wurtzite GaN with Be on 25% of the cation sites and Zr on 25% of the cation sites (stress-free, one quasi-random Ga24Be12Zr12N48 cell, single domain) was studied in r2SCAN+rVV10, where its piezoelectric tensor component e33 at fixed internal coordinates equals -0.78 C m⁻², its internal-strain contribution to the piezoelectric constant e33 equals 2.48 C m⁻² and its clamped-ion C33 equals 401 GPa.

Within r2SCAN+rVV10, Al- and H-doped o-HfO<sub>2</sub> (Pca2₁), Al on 6.25% of cation sites and H on 3.12% of anion sites (unstressed, one Hf<sub>30</sub>Al<sub>2</sub>O<sub>62</sub>H<sub>2</sub> special quasi-random structure, single-domain, long axis labelled 1, positive 3 along the polarization relative to the fluorite parent phase) is found to have a piezoelectric tensor component e33 at fixed internal coordinates of 0.57 C m⁻², an internal-strain contribution to the piezoelectric constant e33 of -2.26 C m⁻² and a clamped-ion C33 of 446 GPa.

Within r2SCAN+rVV10, polar orthorhombic (Pca21) Hf0.5Zr0.5O2 with La on 6.25% of the cation sites and H on 3.12% of the anion sites (stress-free, one quasi-random Hf15Zr15La2O62H2 cell, single domain, axis 1 the long one and 3 along the polarization as counted from fluorite) is found to have a piezoelectric tensor component e33 at fixed internal coordinates of 0.59 C m⁻², an internal-strain contribution to the piezoelectric constant e33 of -2.16 C m⁻² and a clamped-ion C33 of 418 GPa.